Simulation summary

Ge(100)-(2×1):Br with one Br per dimer atom, etch step Br2(g) → Br (on a further Ge) + Br (on the site's neighbour Ge and the site's own Ge), with the surface's Ge-Ge (the named bond) parted (the first reaction of Br2 near the Ge-Ge back bond of (*Ge)2(*GeBr)GeBr), cell area 1.28 nm²; transition-state theory on HSE06-D3(BJ)//r²SCAN+rVV10 (remark: r2SCAN+rVV10 missed its lab check on barriers; a higher saddle may lie on the way; another bond may react more easily); log10 of the elementary-step rate per free surface site in s⁻¹ from the gas at p = 1 Torr and T = 25 °C: -14.4; log10 of the elementary-step rate per free surface site in s⁻¹ from the gas at p = 1 Torr and T = 250 °C: -7.4; log10 of the elementary-step rate per free surface site in s⁻¹ from the gas at p = 1 Torr and T = 600 °C: -3.5; log10 of the rate constant in s⁻¹ for passage from the adsorbed state through the TS at 25 °C: -8.6; log10 of the rate constant in s⁻¹ for passage from the adsorbed state through the TS at 250 °C: 0.3; log10 of the rate constant in s⁻¹ for passage from the adsorbed state through the TS at 600 °C: 5.0
amorphous SiO2 with a surface concentration of 1.4 free –OH sites/nm², etch step (*O)2SiF2 + H2O(g) → (*O)SiF2(OH) + *OH (H2O breaking the Si-O back bond; once the site has reacted with 1 HF), Si center, neighbors before reaction F (1.58 Å), F (1.58 Å), O (1.59 Å) and O (1.61 Å), scission of the 1.61 Å bond, 1.45 nm² cell; transition-state theory on r²SCAN+rVV10 (remark: this method missed its lab check on barriers; one patch of a glass that a learned potential made; one site of one small amorphous model; the surface is metastable, as it has a lower form); log10 of the elementary-step rate per free surface site in s⁻¹ from the gas at p = 1 Torr and T = 25 °C: -9.1; log10 of the elementary-step rate per free surface site in s⁻¹ from the gas at p = 1 Torr and T = 250 °C: -4.5; log10 of the elementary-step rate per free surface site in s⁻¹ from the gas at p = 1 Torr and T = 600 °C: -1.9; log10 of the rate constant in s⁻¹ for passage from the adsorbed state through the TS at 25 °C: -6.3; log10 of the rate constant in s⁻¹ for passage from the adsorbed state through the TS at 250 °C: 1.5; log10 of the rate constant in s⁻¹ for passage from the adsorbed state through the TS at 600 °C: 5.7
β-Si3N4(0001) with 6.0 Si-H and 6.0 NH per nm², etch step (*N)2(*NH)SiH + HCl(g) → (*N)2(*NH)SiCl + H2(g) (HCl replacing H), cell area 1.50 nm²; transition-state theory on RPBE//r²SCAN+rVV10 (remark: r2SCAN+rVV10 missed its lab check on barriers); log10 of the elementary-step rate per free surface site in s⁻¹ from the gas at p = 1 Torr and T = 25 °C: -23.4; log10 of the elementary-step rate per free surface site in s⁻¹ from the gas at p = 1 Torr and T = 250 °C: -12.1; log10 of the elementary-step rate per free surface site in s⁻¹ from the gas at p = 1 Torr and T = 600 °C: -6.0